Computed values

Compound, Case, Theory, Remark, Adiabatic electron affinity (AEA) with the anion as a loose complex of fragments [eV], Negative-ion vertical detachment energy (ion made up of loosely held fragments) [eV]
gaseous NH2OH, name: hydroxylamine, r2SCAN-D4//ωB97X-D3(BJ), not checked against measurements; the ion is at best metastable, 0.06, 2.47